First-principles data

hybrid DFT (HSE06) gives interstitial Pt in alpha-quartz SiO2 in P3221 (charge -1, spin 1/2, about C1 symmetry, nucleus: O with 2 Si at 1.61 Å, 2.81 Å from the atom with the most spin) (remark: this charge is never the stable one) a net p spin on the atom (in its PAW sphere) of 0.004 electrons.
hybrid DFT (HSE06) gives a C-on-O substitution next to a N-on-O substitution in baddeleyite-type HfO2 (charge +2, spin 1/2, on the O site with 3 Hf at a mean 2.08 Å and the O site with 3 Hf at a mean 2.08 Å, about C1 symmetry, nucleus: O with 4 Hf at 2.07 to 2.31 Å, 4.05 Å from the atom with the most spin) a net p spin on the atom (in its PAW sphere) of 0.010 electrons.
hybrid DFT (HSE06) predicts that a Cl-on-O substitution next to an O vacancy in sapphire (Al2O3) (charge 0, spin 1/2, about C1 symmetry, nucleus: O with 4 Al at 1.85 to 2.05 Å, 2.95 Å from the atom with the most spin) has a net p spin on the atom (in its PAW sphere) of 0.023 electrons.
hybrid DFT (HSE06) gives a C-on-Si substitution in β-Si3N4 (charge -1, spin 1/2, about C1 symmetry, nucleus: N with 2 Si at 1.62 to 1.63 Å, 2.43 Å from the atom with the most spin) (remark: this charge is never the stable one) a net p spin on the atom (in its PAW sphere) of 0.021 electrons.